DFT results

When an H interstitial near the Al2O3/GaN(0001) interface (within GaN at 2.5 Å from interface 1, formed by its Ga face (0001) and Al2O3, bonding changes from 1 N at charge +1 to 2 Ga at charge -1) is calculated with hybrid DFT (HSE06) (remark: one site in one model; a metastable level; this method missed its lab check), the optical (vertical) defect level for charge 0 → -1, referenced to the valence band edge of GaN is 2.76 eV, the ionic relaxation energy in charge state -1 after a vertical transition from charge state 0 is 1.00 eV, the optical (vertical) defect level for charge -1 → 0, referenced to the valence band edge of GaN is 0.90 eV, the ionic relaxation energy in charge state 0 after a vertical transition from charge state -1 is 0.86 eV and the offset ΔQ of the potential energy minima in the configuration coordinate diagram, 0/-1 is 2.2 amu^½ Å.

When an N vacancy near the interface of pseudomorphic Al0.25Ga0.75N on GaN(0001) (1.6 Å into the GaN from interface 1, the Ga face, (0001), of GaN against Al0.25Ga0.75N, at a site bonded to 4 Ga) is calculated with hybrid DFT (HSE06) (remark: one site in one model; this method missed its lab check), the optical (vertical) defect level for charge 0 → -1, referenced to the valence band edge of GaN is 3.83 eV, the ionic relaxation energy in charge state -1 after a vertical transition from charge state 0 is 0.68 eV, the optical (vertical) defect level for charge -1 → 0, referenced to the valence band edge of GaN is 2.38 eV, the ionic relaxation energy in charge state 0 after a vertical transition from charge state -1 is 0.77 eV and the offset ΔQ of the potential energy minima in the configuration coordinate diagram, 0/-1 is 3.0 amu^½ Å.